DFT results

## Ca3LaAl8 (P3m1)
DFT (PBEsol) results
bulk modulus: 62 GPa

## ordered Cd0.5Hg0.5Sn0.5Ge0.5As2 (I-4)
DFT (PBEsol) results
bulk modulus: 57 GPa

## Hg3Mg3S5Te (P3m1)
DFT (PBEsol) results
bulk modulus: 54 GPa

## ordered Cd0.5Zn0.5S0.25Te0.5Se0.25 (Pm)
DFT (PBEsol) results
bulk modulus: 52 GPa